DFT results

Ba2CaAu (R3m), (11-20) facet, film thickness 6.7 Å by r2SCAN -> ⟨dNN⟩ 3.277 Å, distance between the top and bottom atomic planes of the slab 4.617 Å, shortest interatomic distance d_min 2.918 Å
ZrPtS3Te (P3m1), As incorporated on the S sublattice (AsS) (site 3 of 3), 3.7% As-doped by r²SCAN+rVV10 -> lattice parameter along the a axis 3.726 Å, cell length c 11.46 Å, ⟨d⟩ from the doped site to its 3 NNs 2.502 Å, relative change in mean atomic volume -0.116 %
LaAlB2O6 (R-3), Y substituting for La, 1 in 4 by HSE06 -> calculated maximum bandgap in the neighbourhood of the Fermi energy 7.162 eV, calculated gap between the highest occupied and lowest unoccupied levels 7.162 eV
SiP (R3m), two-dimensional crystal, 1 monolayer by HSE06+D3 -> ionization potential (IP) 6.5 eV
TaIr2Cu (I4/mmm) by BLYP -> electronic DOS in a window of about ±0.4 eV centered on the Fermi energy 0.545 states/eV per atom
cotunnite HfO2 (Pnma), (010) facet, film thickness 8.2 Å by r2SCAN -> CBM depth below vacuum 3.0 eV; vs experiment: HfO2 (phase not stated): electron affinity = 2.5 eV
Ti2NiAs (P21/m), (010) facet, film thickness 7.1 Å by r2SCAN -> workfunction 3.7 eV
Sb2Se2Te (R-3m), Lu substituting for Sb, 1 in 14 by r²SCAN+D3(BJ) (remark: doubtful) -> cell length c 29.59 Å
CuIn5S4Se4 (P-42m), Sb substituting for Se, 1 in 8 by HSE06 -> calculated maximum bandgap in the neighbourhood of the Fermi energy 1.004 eV, calculated gap between the highest occupied and lowest unoccupied levels 0.000 eV; vs experiment: CuIn5S4Se4 (phase not stated): band gap = 1.3 eV (film, spray-pyrolysed)
Na2MnP2O7 (P-1), Mg substituting for Na (5-fold site), 1 in 8 by GW (G₀W₀@r²SCAN) -> calculated maximum bandgap in the neighbourhood of the Fermi energy 3.052 eV, calculated gap between the highest occupied and lowest unoccupied levels 1.251 eV
Zr10Ti2PdIn3 (Pmm2), large pair separation by PET-OMAD-S (machine-learned potential) -> pair association energy (negative favors association) -0.153 eV
Cs2CeI3Br3 (P1) by HSE06 (remark: doubtful: this method may have relaxed the cell to another structure than the given one) -> ΔE_mix vs. P-3m1 Cs2CeBr6 and P-3m1 Cs2CeI6 1.787 meV/atom